DFT results

Hf2AuCuSi4 (space group #115), +1.6% (110) biaxial strain, out-of-plane dimension fixed
functional: PET-MAD-S 1.6 (machine-learned potential)
strain-induced change in total energy: 7.214 meV/atom
mean in-plane stress σ_∥ (positive = tensile): 4.440 GPa